{"compound": "amorphous In-Ga oxide (In:Ga = 1:1)", "system": "O atom (bonded to 3 In; 2.95 Å from the defect) at interstitial H (charge -1; as H on metal; nearest metals Ga at 1.8 Å, In at 1.9 Å, In at 3.0 Å, In at 3.6 Å and In at 3.7 Å)", "method": "HSE06 on r2SCAN geometries", "remark": "such values missed their lab check; a learned potential made the glass; usually not the lowest form at this charge; includes a lasting rearrangement of the glass", "nuclear quadrupole coupling constant C_Q of ¹⁷O [MHz]": -4.18}
{"compound": "Pd2Si", "space_group": "P-62m", "system": "vacancy-assisted zinc migration, substitutional on the Pd site, paired with a Pd vacancy, chemical potentials limited by the elemental phases or spontaneous vacancy formation, competing compounds neglected", "method": "r2SCAN", "remark": "this method missed its lab check; diffusion in real samples may be far faster", "Pd-rich activation energy for diffusion via equilibrium vacancies [eV]": 2.58, "Si-rich activation energy for diffusion via equilibrium vacancies [eV]": 1.54}
{"compound": "TiN(001)/monoclinic HfO2(010)/TiN(001) capacitor", "system": "N atom (bonded to 5 Ti at 2.09 to 2.21 Å and 1 Hf at 2.16 Å; 3.0 Å from the defect's centre; in the electrode's outer plane) at F on N's site (in the electrode's outer plane) in a stack", "method": "LAK ΔSCF on r2SCAN geometries", "remark": "atoms' shifts narrowly missed their lab check; one small model of the interface; the stack has a lower, rebuilt form", "N 1s BE (vs. EF, calibrated to one measured line) [eV]": 397.34, "N 1s core-electron binding energy (CEBE) minus its mean inside the electrode without the defect [eV]": 0.37}
{"compound": "gaseous Pd(NH2)(acac)", "system": "name: (acetylacetonato)(amido)palladium", "method": "ωB97M-V//ωB97X-D3(BJ)", "remark": "not checked against measurements", "vertical IE [eV]": 8.33, "IE_ad [eV]": 7.54, "EA_v [eV]": 0.92, "adiabatic electron affinity [eV]": 1.62, "VDE of the anion [eV]": 2.23}
{"compound": "the gas-phase dissociative ionization e⁻ + TiH(vinyl)3 → Ti(vinyl)3 + H⁺ + 2 e⁻", "method": "CCSD(T)//ωB97X-D3(BJ)", "remark": "not checked against measurements; some of this molecule's thresholds have a large triples correction", "thermodynamic energy threshold E_thr at 0 K [eV]": 16.20}
{"compound": "(100) surface of Si0.5Ge0.5 in the 2×1 reconstruction with one H at each end of every dimer", "system": "etch step (*Ge)2(*SiH)Ge• + CHF3(g) → (*Ge)2(*SiH)GeF + CHF2(g) (the dangling bond taking F from CHF3), computational cell spanning 1.22 nm² in the surface plane", "method": "HSE06-D3(BJ)//r2SCAN+rVV10", "remark": "this method missed its lab check on barriers; one random arrangement of the alloy; semilocal DFT tends to lower or remove radicals' barriers", "activation barrier relative to the adsorbed reactants [eV]": 1.69, "relative TS energy (separated reactants = 0) [eV]": 1.51, "E(TS) − E(adsorbed products) [eV]": 0.97, "overall energy barrier (largest increase from any state to a subsequent one, including desorption) [eV]": 1.69}
{"compound": "amorphous phase of In-Ga-Zn-O with 1:3:6 cation stoichiometry", "system": "Zn atom (bonded to 4 O; 3.31 Å from the defect) at interstitial H (charge -1; as H on metal; nearest metals Zn at 1.6 Å, Zn at 1.9 Å, Zn at 2.7 Å, Ga at 2.9 Å and Zn at 3.3 Å)", "method": "r2SCAN", "remark": "such values missed their lab check; a learned potential made the glass; usually not the lowest form at this charge; includes a lasting rearrangement of the glass", "⁶⁷Zn quadrupole coupling constant (C_Q) [MHz]": 41.5, "EFG tensor asymmetry": 0.58}
{"compound": "Ge–H oxidation in Ge(SiH3)(OH)2–H (SiGe cluster model) by H2O2(aq)", "system": "extra explicit H2O: 3, etchant: 1 mol/L, reaction type: multistep oxidation", "method": "LC-ωPBE-D3(BJ)/SMD//B3LYP-D4", "remark": "this method missed its lab check", "free energy of the pre-reaction complex with respect to the isolated reactants at 25 °C [kJ mol⁻¹]": 22.1, "Gibbs energy of the addition intermediate at 25 °C measured from the isolated reactants [kJ mol⁻¹]": 91.3, "Gibbs energy at 25 °C of the 2nd TS (forming bond H–O, breaking bonds Ge–H and O–O) minus that of the separated reactants [kJ mol⁻¹]": 170.2, "ΔG of the product complex vs. separated reactants (25 °C) [kJ mol⁻¹]": -362.6}
{"compound": "TiRu", "space_group": "Pm-3m", "system": "vacancy-assisted rhenium migration, occupying the Ti lattice site, associated with a missing Ti atom", "method": "r2SCAN", "Bader atomic charge of rhenium in the transition-state configuration [e]": 0.15, "magnetic moment of Re at the transition state [Bohr magnetons]": 0.59, "relaxation volume at the saddle point [Å3]": 0.5, "minimum Re-Ru distance at the transition state [angstrom]": 2.39}
{"compound": "HfO2", "space_group": "Pca21", "system": "indium at the hafnium position (In_Hf), charge 0, spin 1/2, about C1 symmetry, nucleus: O with 3 Hf at 2.10 to 2.22 Å and 1 O at 2.32 Å, 2.32 Å from the atom with the most spin", "method": "DD-PBE0 on HSE06 geometries", "remark": "a lower, rearranged state exists; the electron may be partly the host's own", "isotropic hyperfine interaction with the oxygen-17 nucleus [MHz]": -47.5, "axial component of the ¹⁷O hyperfine tensor, (A∥ − A_iso)/2 [MHz]": -65.2, "quadrupolar coupling constant χ of oxygen-17 [MHz]": -5.78, "N↑ − N↓ in the atom's Voronoi cell [electrons]": 0.403}
{"compound": "Ge (Fd-3m) doped with 1.56 at.% substitutional Cd (6.8×10²⁰ cm⁻³)", "system": "neutral dopants in a periodic supercell, undoped r2SCAN lattice parameters, without SOC, CBM taken at L", "method": "TASK on r2SCAN geometries", "remark": "not checked against measurements", "Γ-valley energy relative to the conduction band minimum in the undoped host [eV]": -0.077, "shift of the Γ-point conduction band valley relative to EC after doping [eV]": 0.011, "energy of the Δ valley (0.81 of the way from Γ to X) above the conduction band minimum in the undoped host [eV]": 0.439, "change from undoped to doped in the band-edge-referenced energy of the conduction valley 0.81 of the way from the zone centre to X [eV]": -0.015}
{"compound": "amorphous gallium-zinc oxide (5:1 Ga:Zn)", "system": "O atom (neighbours Ga at 1.87 Å (which has 5 O), Ga at 1.90 Å (3 O), Ga at 1.91 Å (3 O); 2.25 Å from the defect) at an O vacancy with one H 2.8 Å away (charge -1; as H on metal; the missing O was bonded to 3 Ga; the metals nearest to the vacant site are Ga at 1.5 Å, Ga at 1.6 Å, Ga at 2.3 Å, Ga at 2.9 Å and Ga at 3.1 Å)", "method": "r2SCAN ΔSCF", "remark": "not checked against measurements; a learned potential made the glass; metals trap two of the electrons; without the cell's charged background, about 0.2 eV higher per unit of positive charge", "O 1s chemical shift in binding energy, referenced to the average of all O sites in the defect-free film [eV]": -0.67}
{"compound": "amorphous Ga-Zn oxide (Ga:Zn = 1:5)", "system": "O atom (bonded to 1 Ga and 3 Zn; 3.08 Å from the defect) at an O vacancy (charge 0; the missing O was bonded to 4 Zn; nearest metals Zn at 1.5 Å, Zn at 1.8 Å, Zn at 1.9 Å, Zn at 2.5 Å and Zn at 3.3 Å)", "method": "LAK on r2SCAN geometries", "remark": "such values missed their lab check; a learned potential made the glass", "nuclear quadrupole coupling constant C_Q of ¹⁷O [MHz]": -2.88}
{"compound": "fluorinated bixbyite In2O3(111), with 10.1 F per nm²", "system": "etch step *InF3 + HF(g) → *InF3-F + H (on 1 O) (HF splitting its H-F bond), at a site with one In that starts bonded to O at 2.09, O at 2.17, O at 2.29, F at 2.11, F at 2.16 and F at 2.24 Å, 1.78 nm² cell", "method": "HSE06-D3(BJ)//r2SCAN+rVV10", "remark": "one edge is a state of the slab's back; the surface has many forms, and lower ones may exist", "calculated thin-slab energy gap before the reaction step, taking surface states into account [eV]": 2.50, "vacuum-aligned HOMO level of the starting slab [eV]": -8.45, "E_LUMO (slab, before reaction, vs. vacuum) [eV]": -5.96, "calculated thin-slab bandgap (transition state, surface states included) [eV]": 2.52}
{"compound": "hydroxyl-covered monoclinic ZrO2(-111) with a bridging OH density of 4.5 × 10¹⁴ cm⁻²", "system": "N atom (bonded to 2 C and Hf, and to Zr of the surface; one of 2 alike) of intact adsorbed HfCp(NMe2)3, adsorbed at a surface density of 0.75 × 10¹⁴ per cm²", "method": "r2SCAN on r2SCAN+rVV10 geometries", "remark": "partly dissociated, with a bond stretched by over 18%; at best metastable, as a reacted form is lower; a bond of the surface opens", "ground-state Bader charge of N [e]": -1.27, "Q_Bader of N (final state, incl. core-hole charge) [e]": -1.20, "screening electrons gained by the adsorbate with the core hole (Bader count, which overstates charge transfer)": 0.19}
{"compound": "GaN(11-20) (clean surface)", "system": "reaction B(C2H5)3(g) → B(C2H5)2* + C2H5* (dissociative adsorption; B(C2H5)2 goes to the N atom and C2H5 to the Ga atom) at two bonded surface atoms (bare Ga and bare N), calculated in a cell of 1.14 square nanometers", "method": "RPBE//r2SCAN+rVV10", "remark": "r2SCAN+rVV10 missed its lab check on barriers", "energy barrier relative to the adsorbed reactants [eV]": 0.44, "relative energy of the TS (separated reactants = 0) [eV]": 0.63, "ΔE‡_rev [eV]": 1.17, "maximum cumulative rise in energy from any state to a later one on the reaction profile, net of any dips [eV]": 0.63}
{"compound": "the third intermediate in the aqueous cleavage of the Si-Ge bond of SiF3-Ge(GeH3)3 (a cluster model of SiGe) by OH⁻", "system": "3 further explicit waters, etchant at 1 mol/L, associative path; at this point: with the bond broken and a new group on the center", "method": "B3LYP-D4/C-PCM", "d(Si–Ge) for the bond to the leaving group [angstrom]": 4.713}
{"compound": "O vacancy in the vicinity of the a-InGaZnO4/a-HfO2 interface", "system": "1.1 Å deep in a-HfO2, measured from interface 1", "method": "HSE06", "remark": "one site in one model; one charge is only metastable; the defect moves or rebonds away from this site; a lower state of another sort isn't counted; a lower structure may be missing; this method missed its lab check", "Et − Ev (+2/+1), a-InGaZnO4 [eV]": 6.13, "Et − Ev (+2/0), a-InGaZnO4 [eV]": 5.08}
{"compound": "bare W(110)", "system": "surface W atom (bonded to 10 W, and to 2 C of the adsorbate; 0.1 Å above the adsorbate-free surface's top heavy atom) beside intact adsorbed Mo(C6H6)2, coverage 0.88 per nm²", "method": "PBEsol ΔSCF on r2SCAN+rVV10 geometries", "remark": "its lab check passed, but had no case like this; partly dissociated, with a bond stretched by over 18%", "W 4f7/2 binding energy (referenced to the Fermi level, calibrated to one measured line) [eV]": 31.14, "W 4f7/2 core-level shift with respect to the substrate line [eV]": -0.26}
{"compound": "ZB GaAs", "system": "defect pair of a missing arsenic atom and carbon at the arsenic position (V_As–C_As), spin-1/2 center with charge -1 and roughly C1 symmetry", "method": "PBEsol on HSE06 geometries", "remark": "this charge is never the stable one", "total net spin on arsenic atoms [electrons]": 0.37, "total net spin on carbon atoms [electrons]": 0.00, "total net spin on gallium atoms [electrons]": 0.63}
{"compound": "a bilayer of GaSe-type Ga2SSe (S-Ga-Ga-Se from the bottom) on PtSe2 in AbC BccB stacking", "system": "sites lettered from the bottom, anions in capitals, strained to a common lattice", "method": "HSE06 on r2SCAN+rVV10 geometries", "remark": "not checked against measurements", "calculated Eg [eV]": 1.94}
{"compound": "alpha-Al2O3", "space_group": "R-3c", "system": "defect pair of a hydrogen interstitial and hafnium at the aluminum position (H_i–Hf_Al), charge -1, spin 1/2, about C1 symmetry, nucleus: O with 3 Al at 1.81 to 1.91 Å and 1 Hf at 2.09 Å, 2.09 Å from the atom with the most spin", "method": "HSE06", "isotropic hyperfine interaction with the oxygen-17 nucleus [MHz]": 1.87, "axial component of the ¹⁷O hyperfine tensor, (A∥ − A_iso)/2 [MHz]": -5.39, "N↑ − N↓ in the atom's Voronoi cell [electrons]": 0.060, "l = 1 component of the spin population in the atom's PAW sphere [electrons]": 0.012}
{"compound": "reaction Ru(C6H6)(chd)* → Ru(chd)* + C6H6* on Ru(10-15) precovered with 5.9 O per nm²", "system": "1.69 nm² cell, chd: 1,3-cyclohexadiene", "method": "RPBE//rev-vdW-DF2", "remark": "the layer rearranges into a higher form than its reference, and a lower one may exist; an adsorbate's ring lies on the surface, and has nearly left its metal; the search may have missed a lower arrangement of the layer", "barrier height from the adsorbed reactant to the transition state [eV]": 0.13}
{"compound": "non-defective O atom near the GeO2/Ge(001) interface", "system": "0.8 Å into the Ge from interface 2, total charge +1, reaction: H in a bond of the channel → H on the interface's O", "method": "HSE06 + transition-state theory with a kT/h prefactor", "remark": "one path at one site in one model; the bonds that change differ from those named; not checked against measurements", "log10 of the zero-point-energy-corrected forward reaction frequency in Hz (s⁻¹) at 125 °C": -1.9, "log10 of the zero-point-energy-corrected forward reaction frequency in Hz (s⁻¹) at 400 °C": 4.4, "log10 k_−1 (k_−1 in s⁻¹, reverse step, ZPE-corrected) at 125 °C": -13.3, "log10 k_−1 (k_−1 in s⁻¹, reverse step, ZPE-corrected) at 400 °C": -2.4}
{"compound": "zinc-blende InP", "system": "defect pair of a hydrogen interstitial and a missing phosphorus atom (H_i–V_P), charge +1, spin 1/2, about Cs symmetry, nucleus: P with 4 In at 2.55 to 2.60 Å, 2.6 Å from the atom with the most spin", "method": "PBEsol on HSE06 geometries", "remark": "this charge is never the stable one; the isotropic part lacks core polarization; in a test radical the isotropic part was over 25% off the all-electron value", "³¹P Fermi contact hyperfine constant [MHz]": 90.3, "dipolar ³¹P hyperfine coupling T (A∥ = A_iso + 2T) [MHz]": 12.5}
{"compound": "Ge", "space_group": "Fd-3m", "system": "N on Ge's site at the perfect screw dislocation, Burgers vector 1/2⟨110⟩, line along ⟨110⟩, core structure: glide set, reconstructed with a double period, one defect per 16.1 Å of line", "method": "HSE06 on r2SCAN geometries", "remark": "the same calculation in r2SCAN missed its lab check in Si; an electronic state is unsure", "dislocation binding energy for a Fermi level 0.17 eV above the valence band maximum, positive if attractive [eV]": 1.30, "dislocation binding energy for a Fermi level 0.42 eV above the valence band maximum, positive if attractive [eV]": 1.67}
{"compound": "Si(100) (2×1) surface with two H per dimer, one on each dimer atom", "system": "reaction Si-H* + VCl4 → Si-VCl3* + HCl (ligand exchange on a hydrogen-ended surface), cell cross-section 1.18 nm² parallel to the surface", "method": "HSE06-D3(BJ)//r2SCAN+rVV10 with a ωB97M-V cluster correction", "remark": "not checked against measurements", "E_ads of the unreacted molecule (negative = bound) [eV]": -0.45, "reaction energy after desorption of the gaseous product, relative to the separated reactants [eV]": 0.30, "reaction energy to the adsorbed product state, referenced to the separated reactants, before desorption [eV]": 0.12, "desorption energy of the gaseous product [eV]": 0.18}
{"compound": "oxygen vacancy with added chlorine near the interface between Al2O3 and (001) silicon", "system": "a-Al2O3 region, 0.2 Å from interface 1 (top face of Si(001) facing Al2O3)", "method": "HSE06", "remark": "one site in one model; a metastable level; this method missed its lab check", "E(0/-1) − EV, with EV of Si [eV]": 0.77}
{"compound": "single antimony atom on the (0001) face of magnesium", "method": "r2SCAN+rVV10", "nearest Mg neighbor distance at the minimum-energy binding site [angstrom]": 2.75, "height above the topmost atom of the clean surface at the most stable adsorption site [angstrom]": 1.90, "magnitude of the Hirshfeld atomic spin population N↑ − N↓ of the adatom at the minimum-energy site [Bohr magnetons]": 0.00}
{"compound": "the aqueous oxidation of the Si-C bond of Si(OH)2F-CH3 (a cluster model of a low-k organosilicate) by H2SO5", "system": "3 further explicit waters, etchant at 1 mol/L, its parts already together, multistep oxidation", "method": "r2SCAN-D4/SMD//B3LYP-D4", "remark": "this method missed its lab check; in ωB97M-V/SMD it lies below a neighboring minimum, so is no barrier from that side", "Gibbs free energy of the first transition state (Si-O bond formation and 2 H transfers) relative to the separated reactants at 25 °C [kJ mol⁻¹]": 48.1}
{"compound": "single lead atom on the (0001) face of hafnium", "method": "PBEsol", "remark": "the same calculation in r2SCAN+rVV10 missed its lab check on barriers", "lowest hopping diffusion barrier [eV]": 0.134}
{"compound": "reaction Ru(Me-amd)(CO)* → Ru(CO)* + Me-amd* on Al/Ru-terminated RuAl(110)", "system": "Me-amd: N,N'-dimethylacetamidinate", "method": "harmonic transition-state theory on RPBE//rev-vdW-DF2", "log10 k_fwd (s⁻¹) at 200 °C": 6.3, "log10 k_fwd (s⁻¹) at 300 °C": 7.4, "log10 k_fwd (s⁻¹) at 400 °C": 8.3, "log10 of the reverse rate constant in s⁻¹ at 300 °C, per site at unit coverages": 8.9}